Simulation summary

HISS gives C-for-O substitution near the interface of a-SiO₂ capping a-InGaZnO₄ (model 2) (in the amorphous InGaZnO₄, 3.4 Å away from interface 2) (remark: one site in one model; shallow levels aren't counted; includes a wider rearrangement of the stack; its depth differs with its charge) a most stable defect charge state with the Fermi energy at the amorphous InGaZnO₄ valence-band edge of 6 e and a thermodynamically stable charge state for E_F at the a-InGaZnO₄ CBM of -2 e.

HSE predicts that interstitial O near the interface of amorphous Al2O3 on amorphous InGaZnO4 (3.0 Å into the amorphous InGaZnO4 from interface 2, bonded to 1 In + 1 O + 1 Zn at charge 0, bonded to 1 Al + 2 In + 1 Zn at charge -2) (remark: one site in one model; shallow levels aren't counted; includes a wider rearrangement of the stack; its depth differs with its charge) has a most stable defect charge state with the Fermi energy at the amorphous InGaZnO₄ valence-band edge of 0.00 e and a thermodynamically stable charge state for E_F at the a-InGaZnO₄ CBM of -2 e.